HfRuIrAl intermetallic in F-43m, +1% uniaxial strain along [111] / LDA / mean atomic volume 14.8 Å^3/atom